Simulation summary

Within DFT (r2SCAN), a Ga atom (bonded to 4 O; 2.62 Å from the defect) at interstitial H (charge -1; as H on metal; nearest metals Ga at 1.5 Å, Ga at 2.4 Å, Ga at 2.6 Å, Ga at 3.0 Å and Ga at 3.1 Å) in amorphous Ga-Zn-O with Ga:Zn = 5:1 (remark: not checked against measurements; a learned potential made the glass; usually not the lowest form at this charge; without the cell's charged background, about 0.2 eV higher per unit of positive charge; with the core hole its sign may differ) is found to have an initial-state Ga 1s binding-energy shift (relative to its element's mean in the defect-free film) of -0.53 eV and an initial-state Ga 1s binding-energy shift (relative to the same atom without the defect) of 0.07 eV. SiMe3Cl adsorbed on Ge(111), with one H on each top Ge atom (coverage 0.80 per nm², intact) was studied in RPBE-D3//r2SCAN+rVV10 (remark: not checked against measurements), where its adsorption energy (negative if bound) equals -0.30 eV. Within HISS, O on N's site with added H near the interface of Al2O3 on GaN(0001) (6.2 Å into the GaN from interface 2, the N face, (000-1), of GaN against Al2O3) (remark: one site in one model; shallow levels aren't counted; the passivant doesn't stay bonded at the defect) is found to have a stable charge with the Fermi level at the VBM of GaN of 2 e and a stable charge with the Fermi level at the CBM of GaN of 0.00 e. monolayer CuGaP2Se6 in the CuInP2S6 structure (uniform polarization reversal at fixed lattice, starting with the dipole pointing up, s is the path length over all atoms) was studied in r2SCAN+rVV10 (remark: not checked against measurements), where its energy relative to the start at s = 0.26 Å equals 16.7 meV per 10-atom cell, its energy relative to the start at s = 0.52 Å equals 45.1 meV per 10-atom cell, its energy relative to the start at s = 0.77 Å equals 69.8 meV per 10-atom cell, its energy relative to the start at s = 1.02 Å equals 85.3 meV per 10-atom cell and its energy relative to the start at s = 1.29 Å equals 89.5 meV per 10-atom cell.